Computed values

We ran r2SCAN+U+rVV10 on the (001) surface of Mn2Ti2F15 (space group P21) and found that its surface energy is 0.28 J/m².

When a (100)-oriented monoclinic W₃₅C₃₇ surface (space group Cm, monoclinic) is calculated with r2SCAN, the surface energy is 3.57 J/m².

We ran r2SCAN on a (201)-oriented tetragonal KPtGa₆ surface (space group P4/mmm, tetragonal) and found that its surface energy is 0.74 J/m².

We ran r2SCAN on the (10-11) surface of Ni4Ta2O9 (space group P-3c1) and found that its surface energy is 1.25 J/m².

When the (110) surface of MgAl4As4Te (space group Cmc21) is calculated with r2SCAN+rVV10, the surface energy is 0.75 J/m².

We ran r2SCAN on a (011̄)-oriented triclinic ZrTi₂O₆ surface (space group P1, triclinic) and found that its surface energy is 1.23 J/m².

We ran r2SCAN on a (101̄1)-oriented rhombohedral Al₄IrF₁₅ surface (space group R3̄c, rhombohedral) (remark: may be polar) and found that its surface energy is 1.18 J/m².

When the (10-10) surface of YPt2Sn (space group P63/mmc) is calculated with r2SCAN, the surface energy is 1.43 J/m².

We ran r2SCAN on a (010)-oriented monoclinic K₄Zn₂OS₃ surface (space group Cm, monoclinic) and found that its surface energy is 0.59 J/m².

When a (011̄1)-oriented trigonal PdPt₃Pb₄ surface (space group P3̄m1, trigonal) is calculated with r2SCAN, the surface energy is 0.86 J/m².

When a (112̄0)-oriented hexagonal GeSi₃C₄ surface (space group P6₃mc, hexagonal) is calculated with r2SCAN+rVV10, the surface energy is 2.88 J/m².

When the (10-10) surface of TiWPd6 (space group P63/mmc) is calculated with r2SCAN, the surface energy is 1.80 J/m².